Simulation summary

| compound | theory | remark | result |
|---|---|---|---|
| amorphous indium zinc aluminum gallium oxide (In0.54Zn0.29Al0.11Ga0.06O1.355) | r2SCAN with HSE06's shift | a learned potential made the glass | refractive index at 633 nm 2.047 |
| amorphous (Hf0.54Ti0.24Zr0.22)O2 | r2SCAN+rVV10 | a learned potential made the glass | harmonic heat capacity (500 K) 0.416 J/(g K); harmonic heat capacity (600 K) 0.430 J/(g K) |
| amorphous Zn45In39W16 oxide | r2SCAN+rVV10 | a learned potential made the glass; this method failed its lab check; its conductivities tend to be low | Allen-Feldman thermal conductivity (600 K) 0.778 W/(m K) |
| amorphous Se-Ge-As-Si (22 at.% Ge, 19 at.% As and 15 at.% Si, balance Se) | r2SCAN+D3 | a learned potential made the glass | theoretical gap without tail states 1.555 eV |